DFT results

[r²SCAN+rVV10] V2LiO6H (P2/c): total magnetic moment per atom = 0.00 Bohr magnetons per atom
[GGA-PBE] YCBr (C2/m): mass per unit volume = 4.16 g cm⁻³, energy relative to competing phases = 2 meV per atom, E_coh = 5.58 eV per atom, electronic DOS g(EF) = 0.29 per eV per atom
[r²SCAN+rVV10] BeLiB2 (Cmcm): mass per unit volume = 1.93 g cm⁻³, energy relative to competing phases = 227 meV per atom, E_coh = 4.49 eV per atom, electronic DOS g(EF) = 0.15 per eV per atom
[r²SCAN] ZnSe2C2N2 (P212121): mass per unit volume = 2.86 g cm⁻³, energy relative to competing phases = 374 meV per atom, E_coh = 4.34 eV per atom